| compound | system | method | remark | ΔE relative to wurtzite [meV per formula unit] |
|---|---|---|---|---|
| Ca-doped zincblende GaN (18.8% cation substitution) with charge-compensating vacancies on 6.25% of the N sites | relaxed lattice parameters and positions (zero stress), one Ga₃₉Ca₉N₄₅ SQS, no configurational averaging | r²SCAN+rVV10 | not checked against measurements | 80.6 |
| Se-doped layered hexagonal ZnO, held flat, with Se on 8.33% of anion sites | Zn₄₈O₄₄Se₄ periodic cell, no epitaxial constraint, relaxed lattice | PBEsol | not checked against measurements | 175.4 |
| zincblende GaN with 8.33% Cr cation substitution | relaxed lattice parameters and positions (zero stress), one Ga₄₄Cr₄N₄₈ SQS, no configurational averaging | PBEsol | not checked against measurements | -8.1 |
| sphalerite-structure GaN:(Sr,Ge) with 25 at.% Sr and 25 at.% Ge relative to all cations | relaxed lattice parameters and positions (zero stress), one Ga₂₄Sr₁₂Ge₁₂N₄₈ SQS, no configurational averaging | LDA | not checked against measurements | 88.9 |
| B3 (zinc blende) Al₀.₆₇Sc₀.₃₃N substitutionally doped with 2.08 cation% Si and 2.08 anion% C | relaxed lattice parameters and positions (zero stress), one Al₃₁Sc₁₆SiCN₄₇ SQS, no configurational averaging | r²SCAN+rVV10 | not checked against measurements | 100.3 |
| B/La co-doped rocksalt AlN with 4.17% B and 4.17% La on the cation sites | relaxed lattice parameters and positions (zero stress), one Al₄₄B₂La₂N₄₈ SQS, no configurational averaging | PBEsol | the same calculation in r2SCAN+rVV10 missed its lab check | 322.6 |
| sphalerite-structure GaN:(Mg,Ge) with 4.17 at.% Mg and 4.17 at.% Ge relative to all cations | relaxed lattice parameters and positions (zero stress), one Ga₄₄Mg₂Ge₂N₄₈ SQS, no configurational averaging | r2SCAN | not checked against measurements | 22.4 |
| layered hexagonal (held flat) ZnS with Mg on 8.33% of the cation sites | stress-free, one quasi-random Zn44Mg4S48 cell | LDA | not checked against measurements | 331.4 |
| In/La co-doped rocksalt AlN with 4.17% In and 4.17% La on the cation sites | relaxed lattice parameters and positions (zero stress), one Al₄₄In₂La₂N₄₈ SQS, no configurational averaging | r2SCAN | the same calculation in r2SCAN+rVV10 missed its lab check | 481.7 |
| La-doped rocksalt ZnO with La on 8.33% of cation sites and charge-compensating cation vacancies on 4.17% | relaxed lattice parameters and positions (zero stress), one Zn₄₂La₄O₄₈ SQS, no configurational averaging | LDA | the same calculation in r2SCAN+rVV10 missed its lab check | 168.7 |
| layered hexagonal (held flat) GaN with Zn on 4.17% of the cation sites and Ge on 4.17% of the cation sites | stress-free, one quasi-random Ga44Zn2Ge2N48 cell | PBEsol | not checked against measurements | 457.1 |
| As-doped layered hexagonal GaN, held flat, with As on 2.08% of anion sites | Ga₄₈N₄₇As periodic cell, no epitaxial constraint, relaxed lattice | LDA | not checked against measurements | 488.3 |